First-principles data

[harmonic transition-state theory on rev-vdW-DF2] surface step NH(ads) → H(ads) + N(ads) on C54-phase TiSi2(111) with Si termination (remark: this method missed its lab check on barriers): log10 of the forward rate constant in s⁻¹ at 200 °C = 2.8, log10 of the forward rate constant in s⁻¹ at 300 °C = 4.7, log10 of the forward rate constant in s⁻¹ at 400 °C = 6.0, common logarithm of the rate constant of the back reaction in s⁻¹ per site, at 300 °C and unit coverages = 2.1
[harmonic transition-state theory on rev-vdW-DF2] dissociation of SiBr3* into SiBr2* and Br* on the Si-terminated TiSi(210) surface (lattice parameters b < c < a) (remark: this method missed its lab check on barriers): log10 of the forward rate constant in s⁻¹ at 200 °C = 11.9, log10 of the forward rate constant in s⁻¹ at 300 °C = 12.0, log10 of the forward rate constant in s⁻¹ at 400 °C = 12.1, common logarithm of the rate constant of the back reaction in s⁻¹ per site, at 300 °C and unit coverages = 9.6